Simulation summary

Within PBEsol+D3, In$_2$Al$_2$PAs$_3$(010) surface (space group Cm, No. 8) (film thickness 8.2 Å) (remark: doubtful: it includes the strain energy of another functional's geometry) is found to have a specific surface energy of 0.82 J/m².

Within SCAN, LiY3S3TeSe (space group P-6) is found to have a mean atomic volume of 36.4 Å3/atom.